{"compound": "ZrTa2Nb3", "space_group": "P4/mmm", "method": "PET-OMAD-S (machine-learned potential)", "isotropic shear modulus μ (Hill approximation) [GPa]": 17.51, "Young's modulus (Voigt–Reuss–Hill average) [GPa]": 50.33, "elastic tensor component C11 [GPa]": 166.3, "elastic tensor component C12 [GPa]": 125.7, "elastic tensor component C13 [GPa]": 115.3, "elastic tensor component C33 [GPa]": 167.0}
{"compound": "Ag2CrGaF8", "space_group": "Cmmm", "method": "PBEsol", "isotropic shear modulus μ (Hill approximation) [GPa]": 11.05, "Young's modulus (Voigt–Reuss–Hill average) [GPa]": 31.09, "maximum local spin moment [μ_B]": 2.475, "Poisson's ratio (Hill)": 0.408, "longitudinal acoustic velocity (polycrystalline average) [km/s]": 3.839, "S-wave velocity of the polycrystalline material [km/s]": 1.517}
{"compound": "Cu3AgZn2Si2S8", "space_group": "P1", "method": "PET-OMat-S+D3(BJ) (machine-learned potential)", "isotropic shear modulus μ (Hill approximation) [GPa]": 29.09, "Young's modulus (Voigt–Reuss–Hill average) [GPa]": 78.14, "ω_max(Γ) of the simulation cell [cm-1]": 524.7, "mixing energy relative to Cu2ZnSiS4 and Ag2ZnSiS4 in the Pmn21 structure [meV per atom]": 9.024, "Poisson's ratio (Hill)": 0.343, "longitudinal acoustic velocity (polycrystalline average) [km/s]": 5.376}
{"compound": "Sn3Ge3Se3STe2", "space_group": "Cm", "method": "PET-OMat-S (machine-learned potential)", "isotropic shear modulus μ (Hill approximation) [GPa]": 16.05, "Young's modulus (Voigt–Reuss–Hill average) [GPa]": 40.99, "ω_max(Γ) of the simulation cell [cm-1]": 223.6, "mixing energy relative to Sn3Ge3Se4Te2 and Sn3Ge3S4Te2 in the Cm structure [meV per atom]": -1.516, "Poisson's ratio (Hill)": 0.277, "longitudinal acoustic velocity (polycrystalline average) [km/s]": 3.062}
{"compound": "SrMgZnF6", "space_group": "P312", "method": "SevenNet-0 (machine-learned potential)", "isotropic shear modulus μ (Hill approximation) [GPa]": 27.03, "Young's modulus (Voigt–Reuss–Hill average) [GPa]": 71.64, "ω_max(Γ) of the simulation cell [cm-1]": 425.9, "mixing energy relative to SrZn2F6 and SrMg2F6 in the P-31m structure [meV per atom]": -2.345, "Poisson's ratio (Hill)": 0.325, "longitudinal acoustic velocity (polycrystalline average) [km/s]": 5.299}
{"compound": "Ni2SnSb", "space_group": "Pbcm", "method": "PET-OMat-S (machine-learned potential)", "isotropic shear modulus μ (Hill approximation) [GPa]": 46.61, "Young's modulus (Voigt–Reuss–Hill average) [GPa]": 123.0, "Poisson's ratio (Hill)": 0.319, "longitudinal acoustic velocity (polycrystalline average) [km/s]": 4.529, "S-wave velocity of the polycrystalline material [km/s]": 2.336, "elastic Debye temperature θD [K]": 300.6}
{"compound": "In2Te2S3", "space_group": "C2/m", "method": "PET-MAD-S 1.6+D3(BJ) (machine-learned potential)", "isotropic shear modulus μ (Hill approximation) [GPa]": 11.15, "Young's modulus (Voigt–Reuss–Hill average) [GPa]": 28.88, "ω_max(Γ) of the simulation cell [cm-1]": 301.6, "Poisson's ratio (Hill)": 0.295}
{"compound": "Cs2BaCd2Te4", "space_group": "C2/m", "method": "PBEsol", "isotropic shear modulus μ (Hill approximation) [GPa]": 10.21, "Young's modulus (Voigt–Reuss–Hill average) [GPa]": 25.54, "Poisson's ratio (Hill)": 0.251, "longitudinal acoustic velocity (polycrystalline average) [km/s]": 2.420, "S-wave velocity of the polycrystalline material [km/s]": 1.396}